DFT results

crystal  functional  nearest-neighbour Ir–Ir spacing (minimum) [Å]
Σ29 (423)[11-2] symmetric tilt grain boundary in fcc Ir  DFT (r2SCAN)  2.51